[PBEsol] NaTlIn2ICl3 (space group Pm): mean distance from the Na site to its 6 nearest neighbours = 3.073 Å
[HSE06] Rb2Na2AuBr2Cl (space group P2/m): mean distance from the Na site to its 6 nearest neighbours = 3.274 Å
[HSE06] Na2Pt4SeS5 (space group Cm): mean distance from the Na site to its 6 nearest neighbours = 3.113 Å